First-principles data

Calculations on Lu2O2Te [P-3m1] (+0.5% biaxial strain in the (10-10) plane) with PBEsol yield a lowest ω_opt(Γ) (< 0 if imaginary) of 97.38 cm-1.